First-principles data

According to PET-OMat-S (machine-learned potential), ordered In0.4Ga0.4Al0.2P (space group Cm) (biaxial ε∥ = +2%, (010) plane) has an energy relative to the unstrained cell of 8.394 meV/atom and a mean in-plane stress, positive in tension of 2.853 GPa.

At the EAM (force field) level, Ag6 Mo1 (space group Fm-3m) (uniaxial [111] strain of -1.5%, laterally clamped) shows an energy relative to the unstrained cell of 2.304 meV/atom and a uniaxial stress, positive in tension of -2.641 GPa.

According to PET-OMAD-S+D3(BJ) (machine-learned potential), Ga2ScAlO6 (space group P1) (+1.5% biaxial strain in the (100) plane) has an energy relative to the unstrained cell of 3.217 meV/atom and a mean in-plane stress, positive in tension of 3.143 GPa.

According to EAM (force field), Al5 W1 (space group P6_322) (uniaxial [0001] strain of +1.6%, laterally clamped) has an energy relative to the unstrained cell of 1.477 meV/atom and a uniaxial stress, positive in tension of 1.704 GPa.

According to DFT (PBE), Al1 As1 Ga1 N1 (space group Pmm2) (uniaxial strain ε = +1.5% along [100]) has an energy relative to the unstrained cell of 1.107 meV/atom and a uniaxial stress, positive in tension of 1.527 GPa.

At the MACE-MPA-0 (machine-learned potential) level, CoZrN2Cl (space group F222) (+3.6% biaxial strain in the (001) plane, other dimensions held) (remark: doubtful: it relaxed to a cell whose proportions differ from the given one's by over 8%) shows an energy relative to the unstrained cell of 23.21 meV/atom and a mean in-plane stress, positive in tension of 6.064 GPa.

According to PET-OMat-S+D3(BJ) (machine-learned potential), YBi2O4Cl (space group P4/mmm) (+2.25% biaxial strain in the (110) plane, other dimensions held) has an energy relative to the unstrained cell of 8.677 meV/atom and a mean in-plane stress, positive in tension of 3.571 GPa.

According to DFT (PBEsol), alpha-Si3N4 (uniaxial [11-20] strain of -1.5%, laterally clamped) (remark: doubtful) has an energy relative to the unstrained cell of 3.146 meV/atom.

At the PET-OMAD-S (machine-learned potential) level, C3 Hf2 N3 Zr4 (space group C2/m) (biaxial ε∥ = +2.4%, (100) plane) shows an energy relative to the unstrained cell of 20.24 meV/atom and a mean in-plane stress, positive in tension of 10.86 GPa.

According to rigid-ion Morse (force field), cubic BaTiO3 (space group Pm-3m) (biaxial ε∥ = -1%, (111) plane) has an energy relative to the unstrained cell of 3.120 meV/atom and a mean in-plane stress, positive in tension of -3.966 GPa.

According to PET-MAD-S 1.6 (machine-learned potential), Ta2O5 (space group Cmmm) (+2.4% biaxial strain in the (010) plane, other dimensions held) has an energy relative to the unstrained cell of 26.51 meV/atom and a mean in-plane stress, positive in tension of 12.05 GPa.

At the GFN1-xTB (tight binding) level, CoNi2Si6 (space group P-3m1) (-0.5% biaxial strain in the (0001) plane) shows an energy relative to the unstrained cell of 0.412 meV/atom and a mean in-plane stress, positive in tension of -0.977 GPa.

At the DFT (PBEsol) level, BaSrTi2O6 (space group Amm2) (+2.4% biaxial strain in the (001) plane, other dimensions held) shows an energy relative to the unstrained cell of 16.35 meV/atom and a mean in-plane stress, positive in tension of 8.326 GPa.

At the DFT (PBEsol) level, LiZnPS4 (space group I-4) (-3% biaxial strain in the (001) plane) shows an energy relative to the unstrained cell of 3.796 meV/atom and a mean in-plane stress, positive in tension of -0.926 GPa.

At the r2SCAN meta-GGA level, ordered Ge0.375Si0.625 (space group Cmm2) (uniaxial strain ε = -0.8% along [010]) shows an energy relative to the unstrained cell of 0.727 meV/atom and a uniaxial stress, positive in tension of -1.332 GPa.

At the MACE-MPA-0 (machine-learned potential) level, ordered Ba0.5Sr0.5RuO3 (space group Amm2) (uniaxial [001] strain of +1%, laterally clamped) shows an energy relative to the unstrained cell of 0.811 meV/atom and a uniaxial stress, positive in tension of 1.972 GPa.